formula & case & theory & remark & (+2/+1) charge transition level above the VBM of amorphous InGaZnO$_{4}$ [eV] & (0/-1) charge transition level above the VBM of amorphous InGaZnO$_{4}$ [eV] \\
\hline
substitutional C on the O site near the a-SiO$_{2}$/a-InGaZnO$_{4}$ interface, model 2 & 6.6 Å into the amorphous InGaZnO4 from interface 1 & TASK & one site in one model; a metastable level in HSE06; includes a wider rearrangement of the stack; the same calculation in HSE06 missed its lab check & 1.32 & 1.47 \\